First-principles data

crystal  system  functional  remark  result
the gas-phase reaction Cu(dmap)2 → Cu(CH3N(CH2)CH2CH(CH3)O) + Hdmap  Hdmap: 1-dimethylamino-2-propanol, dmap: 1-dimethylamino-2-propoxide  ωB97M(2)//PBE0-D3(BJ)  the same calculation in ωB97M-V missed its lab check on main-group barriers; the saddle lies below the separated products  ΔH‡(298 K), single step 191.4 kJ/mol
gas-phase reaction Fe(iPr-amd)2 + NH3 → Fe(NH2)(iPr-amd) + HiPr-amd  iPr-amd: N,N'-diisopropylacetamidinato  ωB97M-V//PBE0-D3(BJ)  not checked against measurements; the saddle lies below the separated products; the reactants first form a complex; the barrier from the reactants' complex may be much higher  ΔH^‡ at 298 K for one step, referenced to isolated reactants -12.2 kJ/mol; GTS − ΣG(separated reactants) at 298 K and 1 bar, one step 37 kJ/mol; GTS − ΣG(separated reactants) at 500 K and 1 bar, one step 71 kJ/mol; GTS − ΣG(separated reactants) at 700 K and 1 bar, one step 103 kJ/mol
gas-phase reaction AlH(CH3)2 → AlH(CH2) + CH4  -  RPBE//PBE0-D3(BJ)  the same calculation in ωB97M-V missed its lab check on main-group barriers  ΔH‡(298 K), single step 292.2 kJ/mol
gas-phase reaction GeMe3(OiPr) → GeMe3(OH) + propene  -  r2SCAN-D4//PBE0-D3(BJ)  not checked against measurements  one-step activation enthalpy at 298 K 238.9 kJ/mol
gas-phase protolysis Cu(acac)2 + HCl → Cu(acac)Cl + Hacac  Hacac: acetylacetone (enol), acac: acetylacetonate  PW6B95-D3(BJ)//ωB97X-D3(BJ)  the same calculation in ωB97M-V missed its lab check on activation energies  doublet TS enthalpy relative to isolated reactants (T = 298 K) 27.1 kJ/mol
gas-phase reaction MoCl4 + NH3 → MoCl3(NH2) + HCl  -  ωB97M-V//PBE0-D3(BJ)  not checked against measurements; the barrier from the reactants' complex may be much higher  ΔH^‡ at 298 K for one step, referenced to isolated reactants 50.9 kJ/mol; GTS − ΣG(separated reactants) at 298 K and 1 bar, one step 90 kJ/mol; GTS − ΣG(separated reactants) at 500 K and 1 bar, one step 117 kJ/mol; GTS − ΣG(separated reactants) at 700 K and 1 bar, one step 142 kJ/mol
gas-phase reaction SnF4 + H2S → SnF3(SH) + HF  -  PBE0-D3(BJ)  not checked against measurements; the barrier from the reactants' complex may be much higher  ΔH^‡ at 298 K for one step, referenced to isolated reactants -3.1 kJ/mol; entropy of activation at 298 K and 1 bar (elementary step, from separated reactants) -137 J/(mol K)
gas-phase reaction SiH3(NHEt) → SiH4 + HN=CHMe  -  PBE0-D3(BJ)  not checked against measurements  one-step activation enthalpy at 298 K 300.8 kJ/mol; single-step entropy of the transition state relative to the reactants at 298 K and 1 bar -15 J/(mol K)
gas-phase reaction Ta(NMe2)5 + H2S → Ta(NMe2)4(SH) + HNMe2  -  PBE0-D3(BJ)  not checked against measurements; the barrier from the reactants' complex may be much higher  ΔH^‡ at 298 K for one step, referenced to isolated reactants 4.5 kJ/mol; entropy of activation at 298 K and 1 bar (elementary step, from separated reactants) -171 J/(mol K)
the gas-phase reaction Ni(MeCp)2 + HF → Ni(MeCp)F + MeCpH  -  r2SCAN-D4//PBE0-D3(BJ)  not checked against measurements; the saddle lies below the separated products; the barrier from the reactants' complex may be much higher  ΔH^‡ at 298 K for one step, referenced to isolated reactants 38.3 kJ/mol
gas-phase reaction CoCp(cod) + H2 → CoH(cod) + CpH  cod: 1,5-cyclooctadiene  PBE0-D3(BJ)  not checked against measurements; the products need a change of spin; oxidative addition wasn't searched  ΔH^‡ at 298 K for one step, referenced to isolated reactants 204.2 kJ/mol; entropy of activation at 298 K and 1 bar (elementary step, from separated reactants) -104 J/(mol K)
gas-phase reaction BCl2(NEt2) → BHCl2 + EtN=CHMe  -  PBE0-D3(BJ)  not checked against measurements  one-step activation enthalpy at 298 K 238.9 kJ/mol; single-step entropy of the transition state relative to the reactants at 298 K and 1 bar -1 J/(mol K)
gas-phase reaction AlHF2 → AlF + HF  -  optB88-vdW//PBE0-D3(BJ)  the same calculation in ωB97M-V missed its lab check on main-group barriers  ΔH‡(298 K), single step 280.5 kJ/mol
gas-phase reaction SiH3I → SiHI + H2  -  PBE0-D3(BJ)  the same calculation in ωB97M-V missed its lab check on main-group barriers  ΔH‡(298 K), single step 234.1 kJ/mol; entropy change on activation at 298 K and 1 bar, one step 16 J/(mol K)
gas-phase reaction Hf(vinyl)Cl3 → HfHCl3 + C2H2  -  r2SCAN-D4//PBE0-D3(BJ)  not checked against measurements; the saddle lies below the separated products  one-step activation enthalpy at 298 K 178.1 kJ/mol
gas-phase reaction HfCp2Cl2 + H2O → HfCpCl2(OH) + CpH  -  ωB97M(2)//PBE0-D3(BJ)  not checked against measurements; the barrier from the reactants' complex may be much higher  ΔH^‡ at 298 K for one step, referenced to isolated reactants 93.7 kJ/mol
the gas-phase insertion SiCl4 + SiCl2 → Si2Cl6  -  CCSD(T)//ωB97X-D3(BJ)  the same calculation in ωB97M-V missed its lab check on activation energies  enthalpic barrier at 298 K from infinitely separated reactants along the singlet reaction path 60.9 kJ/mol
gas-phase reaction AlH2(SiH3) → AlH + SiH4  -  CCSD(T)//PBE0-D3(BJ)  not checked against measurements  one-step activation enthalpy at 298 K 179.3 kJ/mol
the gas-phase reaction MoCpEt(CO)3 + SiH4 → MoCpH(CO)3 + SiH3Et  -  ωB97M(2)//PBE0-D3(BJ)  not checked against measurements; oxidative addition wasn't searched  ΔH^‡ at 298 K for one step, referenced to isolated reactants 279.3 kJ/mol
the gas-phase reaction HfEt4 + H2O → HfEt3(OH) + C2H6  -  PBE0-D3(BJ)  not checked against measurements; the reactants first form a complex; the barrier from the reactants' complex may be much higher  ΔH^‡ at 298 K for one step, referenced to isolated reactants -22.6 kJ/mol; entropy of activation at 298 K and 1 bar (elementary step, from separated reactants) -179 J/(mol K)
gas-phase reaction BiH2(NHMe) → BiH + MeNH2  -  PBE0-D3(BJ)  not checked against measurements; the products need a change of spin  one-step activation enthalpy at 298 K 139.3 kJ/mol; single-step entropy of the transition state relative to the reactants at 298 K and 1 bar 0 J/(mol K)
gas-phase conversion of Zn(CH3)2 to Zn(NH2NH)(CH3) via protonolysis by N2H4 with release of CH4  -  ωB97M-V//ωB97X-D3(BJ)  this method missed its lab check on activation energies  enthalpic barrier at 298 K from infinitely separated reactants along the singlet reaction path 104.4 kJ/mol
gas-phase reaction Al(EtCp)Cl2 → Al(CH3)Cl2 + cyclo[C(CH2)CHCHCHCH]  -  ωB97M(2)//PBE0-D3(BJ)  the same calculation in ωB97M-V missed its lab check on main-group barriers; a bond opens before this saddle, over an unknown barrier  ΔH‡(298 K), single step 218.3 kJ/mol
gas-phase reaction ZrCl3(NHiPr) → ZrHCl3 + HN=CMe2  -  ωB97M(2)//PBE0-D3(BJ)  not checked against measurements; the saddle lies below the separated products  one-step activation enthalpy at 298 K 151.3 kJ/mol
reaction WCl5(g) + SiH4(g) → W(SiH3)Cl4(g) + HCl(g)  -  PBE0-D3(BJ)//ωB97X-D3(BJ)  not checked against measurements; strong spin-orbit coupling is left out  doublet TS enthalpy relative to isolated reactants (T = 298 K) 89.6 kJ/mol
gas-phase reaction SiH3I → SiH2 + HI  -  r2SCAN-D4//PBE0-D3(BJ)  not checked against measurements; the saddle lies below the separated products  one-step activation enthalpy at 298 K 287.9 kJ/mol
the gas-phase ligand exchange TaI5 + SiH2Cl2 → TaClI4 + SiH2ClI  -  PBE0-D3(BJ)//ωB97X-D3(BJ)  not checked against measurements  enthalpic barrier at 298 K from infinitely separated reactants along the singlet reaction path 57.0 kJ/mol
gas-phase reaction Al(CH3CH(CH2)CH3)2(MeCp) → Al(CH3CH(CH2)CH3)(MeCp)(CH3) + CH3CHCH2  -  ωB97M(2)//PBE0-D3(BJ)  the same calculation in ωB97M-V missed its lab check on main-group barriers; a bond opens before this saddle, over an unknown barrier  ΔH‡(298 K), single step 181.4 kJ/mol
gas-phase abstraction Ni(tmeda)Cl2 + CH3 → Ni(tmeda)Cl + CH3Cl  tmeda: tetramethylethylenediamine  r2SCAN-D4//ωB97X-D3(BJ)  the same calculation in ωB97M-V missed its lab check on activation energies; spin-contaminated; a far lower saddle may exist  doublet TS enthalpy relative to isolated reactants (T = 298 K) 58.1 kJ/mol
GeH4 + SiCl2 → GeH3SiHCl2 (insertion, gas phase)  -  r2SCAN-D4//ωB97X-D3(BJ)  the same calculation in ωB97M-V missed its lab check on activation energies  enthalpic barrier at 298 K from infinitely separated reactants along the singlet reaction path 61.4 kJ/mol
gas-phase reaction Sb(OEt)3 + HF → SbF(OEt)2 + EtOH  -  ωB97M(2)//PBE0-D3(BJ)  not checked against measurements; the reactants first form a complex; the barrier from the reactants' complex may be much higher  ΔH^‡ at 298 K for one step, referenced to isolated reactants -11.8 kJ/mol
the gas-phase reaction MoCp2 + Si(NH2)4 → MoH(NHSi(NH2)3)Cp2  second reactant: a molecular model of an amino group; surface modeled: silicon nitride  r2SCAN-D4//ωB97X-D3(BJ)  not checked against measurements  enthalpic barrier at 298 K from infinitely separated reactants along the singlet reaction path 41.6 kJ/mol